Calculated properties

r2SCAN predicts that LaMg₁₀Ag₂ [Fmmm, No. 69] has a mean energy of a set of vacancies of 1.08 eV.
r2SCAN predicts that Sr2Ta5O9 [P4/mmm] has an energy of formation of -2.82 eV per atom.
r2SCAN predicts that Hf₂Zr₃N₄ [P3̄m1, No. 164] has a density of 9.57 g/cm³, an energy above competing phases of 39 meV/atom, a cohesive energy of 7.17 eV/atom and a states at Fermi level of 0.45 per eV per atom.
r2SCAN+rVV10 gives KYSiS₄ [P2₁, No. 4] an energy of formation of -1.66 eV per atom.